Calculated properties

A manganese–tin defect pair (MnGa–SnGa) in alpha-gallium(III) nitride (charge 0, spin 5/2, about C1 symmetry, nucleus: Ga with 4 N at 1.90 to 1.98 Å, 3.23 Å from the atom with the most spin, the higher in isotropic coupling's size of 2 such) was studied in DFT-HSE06, where its ⁶⁹Ga nuclear quadrupole coupling eQV_zz/h equals 16.6 MHz, its EFG asymmetry parameter η equals 0.82, its net spin within the atom's Voronoi cell equals 0.010 electrons, its net s-electron spin within the atom's projector augmented-wave sphere equals 0.003 electrons, its spin-up minus spin-down p occupation in the atom's PAW sphere equals 0.003 electrons and its d-projected spin magnetization within the atom's PAW sphere equals 0.003 electrons.

Ir on Ga's site in beta-Ga2O3 [C2/m] (charge +1, spin 1/2, on the Ga site with 6 O at a mean 2.00 Å, about Cs symmetry, nucleus: Ga with 4 O at 1.82 to 1.88 Å, 3.37 Å from the atom with the most spin, mean of 2 alike) was studied in DFT-HSE06 (remark: the sign means little, as η is near 1), where its ⁶⁹Ga nuclear quadrupole coupling eQV_zz/h equals -21.4 MHz and its EFG asymmetry parameter η equals 0.98.